With hybrid DFT (HSE06), we obtain for Ru2PdPtO8 (Immm) (remark: doubtful: the cell and its end members may not have kept one structure) an excess enthalpy over a mechanical mixture of Cmmm RuPdO₄ and Cmmm RuPtO₄ of 42.48 meV atom⁻¹.